Computed values

We ran r2SCAN on NiPdB in P4/nbm (2 + 2 superlattice) and found that its ρ_calc is 9.518 g/cm³, its mean nearest-neighbor separation is 2.123 Å, its length of lattice vector a is 5.186 Å, its lattice parameter c is 9.130 Å, its mean separation ⟨d⟩ between nickel and its 15 closest neighbors is 2.539 Å and its mean separation ⟨d⟩ between palladium and its 15 closest neighbors is 2.673 Å.

We ran HSE06 on Rb2K2ZnCdPbSn in Cm (2 + 2 superlattice) and found that its ρ_calc is 3.894 g/cm³, its mean nearest-neighbor separation is 3.258 Å, its length of lattice vector a is 8.599 Å, its b-axis length is 11.29 Å, its lattice parameter c is 13.22 Å and its lattice parameter β (conventional cell) is 90.98 °.

When LaCuHg2 in Cmcm is calculated with r2SCAN, the ρ_calc is 10.64 g/cm³, the mean nearest-neighbor separation is 2.941 Å, the length of lattice vector a is 6.563 Å, the b-axis length is 12.36 Å and the lattice parameter c is 4.644 Å.

We ran r2SCAN on Hf6PtPd in Pm-3 and found that its ρ_calc is 14.53 g/cm³, its mean nearest-neighbor separation is 2.760 Å, its length of lattice vector a is 5.393 Å and its mean separation ⟨d⟩ between hafnium and its 14 closest neighbors is 3.134 Å.

When RbAgCdSe2 in I-4m2 is calculated with HSE06, the ρ_calc is 5.455 g/cm³, the mean nearest-neighbor separation is 2.935 Å, the length of lattice vector a is 4.390 Å, the lattice parameter c is 14.65 Å and the mean separation ⟨d⟩ between rubidium and its 8 closest neighbors is 3.701 Å.

When Ti2Zn3Rh3 in R-3m (1 + 1 superlattice) is calculated with r2SCAN, the ρ_calc is 8.808 g/cm³, the mean nearest-neighbor separation is 2.668 Å, the length of lattice vector a is 5.529 Å, the lattice parameter c is 12.83 Å, the mean separation ⟨d⟩ between rhodium and its 12 closest neighbors is 2.716 Å and the mean separation ⟨d⟩ between zinc and its 12 closest neighbors is 2.716 Å.

When TiTe in P-6m2 is calculated with r2SCAN, the ρ_calc is 6.848 g/cm³, the mean nearest-neighbor separation is 2.795 Å, the length of lattice vector a is 3.675 Å, the lattice parameter c is 3.638 Å and the mean separation ⟨d⟩ between titanium and its 6 closest neighbors is 2.795 Å.

We ran r2SCAN on Ta2Nb2C3 in R3m (4 + 4 superlattice) and found that its ρ_calc is 11.18 g/cm³, its mean nearest-neighbor separation is 2.200 Å, its length of lattice vector a is 3.144 Å, its lattice parameter c is 60.76 Å, its mean separation ⟨d⟩ between tantalum and its 3 closest neighbors is 2.195 Å and its mean separation ⟨d⟩ between niobium and its 3 closest neighbors is 2.207 Å.